Simulation summary

At the DFT (r2SCAN) level, CaPb2Te3 (Immm) shows a heat of formation of -1.0 eV/atom.
At the vdW-DF-cx level, Ni2AuZn (C2/m) shows a net spin moment of 0.0 μB/atom.
According to PET-OMat-S+D3(BJ) (machine-learned potential), PS2 (C2, #5) (remark: without LO-TO splitting) has a highest Γ-point phonon frequency of 497 cm⁻¹.
At the DFT (r2SCAN) level, GdVO4 (gadolinium vanadate) (P4/nbm, #125) (uniaxial [110] strain of -3%) shows a max. atomic spin moment m_s of 6.937 μ_B, an energy relative to the unstrained structure of 5.136 meV/atom and a uniaxial stress σ (positive in tension) of -4.564 GPa.
At the HSE03 level, KNa2TlCl4 (P2/m) shows a computed band gap of 4.4 eV.
According to PET-OMat-S (machine-learned potential), TaFeNiAl (F-43m) (on the lattice of TaFeIrAl) has a wavenumber of the lowest-lying optical phonon at the Brillouin zone centre (negative if imaginary) of 149.1 cm⁻¹.
According to hybrid DFT (HSE06), CuAlTe2 (copper aluminum ditelluride) (R3m, #160) (uniaxial strain ∥ [1-100]: +4.5%, transverse dimensions constant) has an energy relative to the unstrained structure of 14.72 meV/atom and a uniaxial stress σ (positive in tension) of 3.645 GPa.
According to hybrid DFT (HSE06), WHfMoO6 (P1, #1) (remark: not the ground state) has a max. atomic spin moment m_s of 0.967 μ_B.